ThMn<sub>2</sub>Co<sub>3</sub> (11-22) surface [P6/mmm]
functional: DFT-r2SCAN
WF: 3.78 eV

In<sub>3</sub>Se [R-3m]
functional: r²SCAN+rVV10
width of the hyperbolic energy window: 0.00 eV
CIE 1976 a,b chroma: 2
color coordinate L*: 85
a*: -1
CIELAB b*: -1
minimum plasma frequency over polarization directions: 5.77 eV

kesterite Ag2ZnGeS4 [I-4]
functional: DFT-HSE06
smallest HSE06 direct gap between the first and second conduction bands near the band edge (up to 5 eV): 1.48 eV

La<sub>8</sub>Ir<sub>4</sub>Pd [I4/mcm]
functional: r²SCAN, with independent particles
imaginary part of the film's refractive index at 193 nm: 1.90
film n at 193 nm: 0.96

Mo<sub>4</sub>N<sub>3</sub> [I4/mmm]
functional: Meep, on r²SCAN
wire-grid extinction ratio (ER) at λ = 193 nm: 20.5 dB
transmittance of the wire-grid polariser at a wavelength of 193 nm: 28 %

Mn3GaVSe8 [R3m]
functional: DFT-r2SCAN
volume per atom: 22.3 Å3/atom

TiTaMo [I4mm]
functional: DFT-r2SCAN
enthalpy of formation: -0.07 eV atom⁻¹

RaZrO<sub>3</sub> [Pm-3m]
functional: an independent-particle absorption spectrum (r²SCAN, shifted to HSE06's gap)
computed absorption onset relative to the band gap: 0.18 eV
double refraction for 589 nm light: 0.000
n at 589 nm: 2.10